6-fold site of α-AlF3(01-12), ligand transfer F* + SiHCl(CH3)2 → H* + SiFCl(CH3)2, which hands H to a top Al atom (originally bonded to 6 F), 1.92 nm² surface cell / r2SCAN+rVV10 / hydrogen-aluminum distance in the transition-state geometry, for the bond that forms: 1.67 Å / silicon-fluorine distance in the transition-state geometry, for the bond that forms: 1.98 Å / Si-H separation at the saddle point (bond broken in the reaction): 1.71 Å / F-Al separation at the saddle point (bond broken in the reaction): 3.23 Å / lower-bound estimate of the imaginary harmonic frequency at the transition state: 64 cm^-1